Simulation summary

[DD-r²SCAN] alpha-quartz silica (P3221), point defect B_i, total magnetic moment 1 μB for q = +2 and 0 μB for q = +1, metastable configuration at q = +2 (remark: one charge is never the lowest (negative U); such values missed their lab check): emission FWHM at 0 K for electron capture in charge state +2 = 0.79 eV
[G0W0@ωB97X-D3(BJ)//ωB97X-D3(BJ)] gaseous ZrF4(CO), name: carbonyltetrafluorozirconium (remark: not checked against measurements): binding energy of occupied level 1 counted down from the HOMO, degenerate levels counted once = 14.5 eV, binding energy of occupied level 2 counted down from the HOMO, degenerate levels counted once = 14.9 eV, binding energy of occupied level 3 counted down from the HOMO, degenerate levels counted once = 15.4 eV, binding energy of occupied level 4 counted down from the HOMO, degenerate levels counted once = 16.0 eV, binding energy of occupied level 5 counted down from the HOMO, degenerate levels counted once = 16.9 eV, binding energy of occupied level 6 counted down from the HOMO, degenerate levels counted once = 18.2 eV
[DD-PBE0 on HSE06 geometries] monoclinic hafnium oxide (P21/c), Mg_Hf–Li_i pair, charge 0, spin 1/2, about C1 symmetry, nucleus: O with 1 Li at 1.97 Å and 3 Hf at 2.08 to 2.25 Å, 2.63 Å from the atom with the most spin (remark: this charge is never the stable one; the sign means little, as η is near 1): electric quadrupole interaction constant eQV_zz/h of O-17 = 1.87 MHz
[r2SCAN meta-GGA] silicon (Si) (Fd-3m), cleavage fracture on a (111) plane decorated with P_Si substitutional defects, 7.8 P nm⁻² = 1 P per 2D primitive cell, cell charge q = 0, layer spacing d = 2.36 Å at the cut, P-bearing surface relaxed after cleavage (remark: may be a surface state): ionisation potential of the surface with P (vacuum level minus highest occupied level) = 5.49 eV